Q: What does r²SCAN give for the (013) surface of Bi3Cu4ScW8O32 in P-1 (remark: perhaps lowered by a distortion)?
A: The surface energy is 0.4 J/m².

Task: estimate the r2SCAN+rVV10 result for Al8Te12S3 in C2/c.
Answer: density 4.65 g/cm^3, formation energy with respect to competing phases -2 meV atom⁻¹ and E_coh per atom 3.64 eV/atom

Task: estimate the r2SCAN+U result for Tl2Fe2HfMo6O24 in P-1.
Answer: magnetization M 0.0 μ_B/atom

Q: What does r2SCAN+U give for Sr7Ca2Mn3V2O20 in C2/m?
A: The density is 4.54 g/cm^3 and the formation energy with respect to competing phases is 20 meV atom⁻¹.